DFT results

Ba2CaCu2O6Zn(101) slab (No. 123), 7.3 Å thin film by r²SCAN → surface energy γ 0.73 J m-2
Ba4SrZn5 (P4/mmm), (101) surface, 11.6 Å film by PBEsol → surface energy γ 0.68 J m-2
Al3Si2Y2(100) slab (No. 12), 5.0 Å thin film by r²SCAN → surface energy γ 1.24 J m-2
GePt2Si2(010) slab (No. 11), 5.4 Å thin film by HSEsol+SOC (remark: doubtful: it includes the strain energy of another functional's geometry) → surface energy γ 1.50 J m-2
CoNi(100) slab (No. 62), 8.5 Å thin film by EAM (force field) → surface energy γ 1.97 J m-2
LaSc5Zn4(110) slab (No. 123), 9.4 Å thin film by HSE06 (remark: doubtful: it includes the strain energy of another functional's geometry) → surface energy γ 1.25 J m-2
Sn2Te5 (C2/m), (100) surface, 17.5 Å film by LDA (remark: doubtful: it includes the strain energy of another functional's geometry) → surface energy γ 0.19 J m-2
Ba3Mg2(101) slab (No. 123), 8.4 Å thin film by LDA (remark: doubtful: it includes the strain energy of another functional's geometry) → surface energy γ 0.51 J m-2
neptunium diarsenide (NpAs2) (No. 129), (100) facet, 5.9 Å thin film by PBEsol → surface energy γ 1.49 J m-2
CuGaMg4(001) slab (No. 15), 9.5 Å thin film by r²SCAN → surface energy γ 0.91 J m-2
MgPd2Pt5(100) slab (No. 139), 5.8 Å thin film by r²SCAN → surface energy γ 2.03 J m-2
nickel monogermanide (NiGe) (No. 129), (001) facet, 14.4 Å thin film by HSE06 (remark: doubtful: it includes the strain energy of another functional's geometry) → surface energy γ 1.49 J m-2